Computed values

GGA-PBEsol run on CoNi2Pd [Cmmm], on the lattice of CoNi2Cu finished: net magnetization = 0.8 μ_B/atom
PBE+U run on Ba2MnCoO6 [P4/mmm] finished: net magnetization = 0.7 μ_B/atom
AM05 run on Sr2RuBiO6 [Fm-3m] (remark: not the ground state) finished: net magnetization = 0.3 μ_B/atom
r²SCAN run on SnGeRhVTe6, sheet finished: net magnetization = 0.2 μ_B/atom
rev-vdW-DF2 run on AsFeO2S [Pmm2] finished: net magnetization = 0.6 μ_B/atom
GGA-PBEsol run on V3Co3SnGeSi2 [Pm], on the lattice of Mo3Co3SnGeSi2 (remark: doubtful) finished: net magnetization = 0.0 μ_B/atom
r²SCAN run on KNaFe2F7 [Imm2] finished: net magnetization = 0.1 μ_B/atom
GGA-PBEsol run on Fe3Co2Ni [P4/mmm], +3.6% shear strain between [100] and [001] finished: net magnetization = 2.0 μ_B/atom
r²SCAN run on Rb2Ni3ZrF12 [R-3m] finished: net magnetization = 0.1 μ_B/atom
GGA-PBEsol run on RuFe2Pd [P4/mmm], -1.6% uniaxial strain along [100] (remark: doubtful) finished: net magnetization = 0.0 μ_B/atom
GGA-PBEsol run on Mn6NiAlC2 [P4/mmm] finished: net magnetization = 1.0 μ_B/atom
GGA-PBE run on Mn3Fe3Sn2 [P-6m2], +1.5% biaxial strain in the (0001) plane finished: net magnetization = 1.5 μ_B/atom